orthorhombic Ti₃Ir₂CuGaAl₂ (Amm2, No. 38), neutral gallium-on-aluminum antisite defect, 27-atom supercell, referenced to the pure elements by HSE06 (remark: doubtful: it includes the strain energy of another functional's geometry) => defect formation enthalpy ΔHf 0.11 eV
SrCaMg8Ge6 (I4/mmm) by optB86b-vdW (remark: doubtful: it includes the strain energy of another functional's geometry) => ΔHf -0.41 eV atom⁻¹
tetragonal intermetallic Sc₅IrPt₄ (P4/mmm, No. 123), neutral iridium-site vacancy, 40-atom supercell, referenced to the pure elements by GGA-PBEsol => defect formation enthalpy ΔHf 1.87 eV
tetragonal intermetallic Ni₄Au₃ (I4/mmm, No. 139) by PET-OMat-S (machine-learned potential) => elastic tensor component C44 63.16 GPa, ν_VRH 0.405, vL (polycrystal) 3.815 km/s, isotropic aggregate VS 1.522 km/s, Debye temperature from elastic constants 213.9 K
orthorhombic intermetallic RhPdAu₇ (Imm2, No. 44) by MACE-MPA-0 (machine-learned potential) => G_Hill 32.67 GPa, Young's modulus (Voigt–Reuss–Hill average) 91.17 GPa, Γ-point frequency of the computational cell's topmost phonon branch 136.9 1/cm, E_mix (ref. RhPd₈ and RhAu₈, both I4/mmm) -21.64 meV/atom, ν_VRH 0.395, vL (polycrystal) 3.336 km/s
SnClBr (Pnma), neutral H interstitial, 24-atom cell by r²SCAN+rVV10 => maximum displacement of a host atom from its unrelaxed position 0.726 Å
orthorhombic Cd₂ZnSSe₂ (Cmc2₁, No. 36) by SevenNet-0 (machine-learned potential) => ΔHf -0.67 eV atom⁻¹
triclinic cadmium mercury selenide CdHgSe₂ (P1, No. 1), aluminum atom occupying a mercury lattice site (site 1 of 2), 1-in-8 replacement by PET-OMat-S+D3(BJ) (machine-learned potential) => substitutional energy -1.42 eV
Ba3Fe3Si2NbO14 (P321), Ga substituting for Si, 1 in 4 by r²SCAN (remark: not the ground state) => net magnetic moment of the simulation cell (spin only) 29 Bohr magnetons, maximum spin magnetic moment on a single atom 3.858 Bohr magnetons
trigonal BiGaTeO₆(112̄0) surface (P312, No. 149), film thickness 5.2 Å by SevenNet-l3i5 (machine-learned potential) => γ_surf 0.89 J m⁻²
monoclinic intermetallic MgZr₃Ni₈ (Cm, No. 8) by GGA-PBEsol (remark: doubtful: it relaxed to a cell whose proportions differ from the given one's by over 8%) => electronic DOS in a window of about ±0.4 eV centered on the Fermi energy 0.789 states/eV per atom
monoclinic La₆GeTe₅ (C2/m, No. 12) by r²SCAN+rVV10 => theoretical band gap 0.00 eV
monoclinic intermetallic V₅Pd₇(1 0 0) surface (C2/m, No. 12), film thickness 8.1 Å by PET-OMat-S (machine-learned potential) => γ_surf 1.96 J m⁻²
tetragonal AlBAs₂(1 0 0) surface (P4̄m2, No. 115), film thickness 5.5 Å by GGA-PBEsol => γ_surf 0.96 J m⁻²
monoclinic hafnium platinum nickel silicide HfPt₂NiSi₄ (Pm, No. 6), germanium atom occupying a silicon lattice site (next to 2 Ni), 1-in-16 replacement by vdW-DF2 (remark: doubtful: it includes the strain energy of another functional's geometry) => substitutional energy 0.30 eV
triclinic gold germanide Au₃Ge₂ (P1̄, No. 2) by PET-OMat-S (machine-learned potential) => V/N 19.5 Å3/atom
tetragonal intermetallic Pt₂Pd₃Cu (P4/mmm, No. 123) by GGA-PBEsol => elastic tensor component C33 258.4 GPa, elastic tensor component C44 93.61 GPa, ν_VRH 0.366, vL (polycrystal) 4.560 km/s, isotropic aggregate VS 2.096 km/s, Debye temperature from elastic constants 290.6 K
GaAl2C (P63/mmc), Si substituting for Ga, 12.5% Si by HSE06 => electronic DOS in a window of about ±0.4 eV centered on the Fermi energy 0.155 states/eV per atom
La3ZnO (Imma), neutral Zn vacancy, 30-atom cell by r²SCAN => average outward displacement of the defect's nearest neighbors -0.039 Å, maximum displacement of a host atom from its unrelaxed position 0.516 Å
rhombohedral Al₅As₂Sb₃ (R3m, No. 160), neutral aluminum-site vacancy (site 1 of 5), cell size N_atoms = 40 by r²SCAN+D3(BJ)-ATM => net magnetic moment of the simulation cell (spin only) 1.092 Bohr magnetons, maximum spin magnetic moment on a single atom 0.251 Bohr magnetons
Ti₂InN MAX phase(112̄0) surface, film thickness 4.6 Å by GGA-PBEsol => work function φ 3.81 eV
orthorhombic hafnium tungsten silicide HfWSi (Pnma, No. 62) by LDA => theoretical band gap 0.00 eV
triclinic MgCu₂P₂O₈ (P1, No. 1), antimony atom occupying a phosphorus lattice site (site 2 of 2), 1-in-8 replacement by HSE06 => theoretical gap between the highest occupied and lowest unoccupied levels 3.669 eV, net magnetic moment of the simulation cell (spin only) 0.000 Bohr magnetons, maximum spin magnetic moment on a single atom 0.806 Bohr magnetons
monoclinic HfZrS₂Te₂ (Cm, No. 8), atomically thin sheet, number of layers: 1 by r²SCAN+D3(BJ)-ATM+SOC => ΔHf -1.38 eV atom⁻¹
tetragonal cesium lanthanum iodide Cs₃LaI₆ (P4₂/m, No. 84), strontium atom occupying a lanthanum lattice site, 1-in-4 replacement by r²SCAN+rVV10 => substitutional energy 2.24 eV
orthorhombic intermetallic CaMg₅Ga₂ (Immm, No. 71), germanium atom occupying a gallium lattice site, 1-in-6 replacement by r²SCAN => substitutional energy -0.29 eV
Pt2CuZn (I4/mmm), (100) surface, 9.9 Å film by GGA-PBEsol => γ_surf 1.98 J m⁻²
orthorhombic copper germanium sulfide (Fdd2, No. 43), phosphorus atom occupying a sulfur lattice site (site 1 of 3), 1-in-12 replacement by AM05 (remark: doubtful: it includes the strain energy of another functional's geometry) => substitutional energy 0.91 eV
full-Heusler ScPd₂Sn(1 1 0) surface, film thickness 9.2 Å by r²SCAN+SOC => γ_surf 1.23 J m⁻²
rhombohedral VMoMnFeAl (R3m, No. 160) by r²SCAN => electronic DOS in a window of about ±0.2 eV centered on the Fermi energy 0.490 states/eV per atom
rhombohedral TiTaCN(112̄0) surface (R3m, No. 160), film thickness 9.2 Å by HSE06 => work function φ 3.56 eV
triclinic Zn₃CdAs₄O₁₄ (P1, No. 1) by r²SCAN => ΔHf -1.48 eV atom⁻¹